DFT-PBEsol run on Ag4SnSb (space group P4/mmm), (110) surface, 7.8 Å film finished: surface energy = 0.5 J/m²
hybrid DFT (HSE06) run on (11-20) trigonal ScBN2 surface (space group P3m1, No. 156), 4.6-Å-thick slab finished: surface energy = -0.4 J/m²
DFT-PBEsol run on (110) cubic ordered Ba0.5Sr0.25Ca0.25 surface (space group F-43m, No. 216), 13.3-Å-thick slab finished: surface energy = 0.4 J/m²
LDA+U run on (100) tetragonal ordered Sr0.5Ca0.5TiO3 surface (space group I-42m, No. 121), 8.1-Å-thick slab (remark: doubtful: it includes the strain energy of another functional's geometry) finished: surface energy = 1.4 J/m²
DFT-PBEsol run on (110) tetragonal Hf2FePtSb2 surface (space group I-42d, No. 122), 8.8-Å-thick slab finished: surface energy = 1.8 J/m²
optB88-vdW run on (010) double perovskite La2CoPtO6 surface, 5.8-Å-thick slab (remark: doubtful: it includes the strain energy of another functional's geometry) finished: surface energy = 1.2 J/m²
hybrid DFT (HSE06) run on Ag2In2Sn (space group P4/mbm), (101) surface, 7.6 Å film (remark: doubtful: it includes the strain energy of another functional's geometry) finished: surface energy = 0.4 J/m²
r2SCAN+SOC run on (10-10) hexagonal RhAl2 surface (space group P-62m, No. 189), 18.4-Å-thick slab finished: surface energy = 1.9 J/m²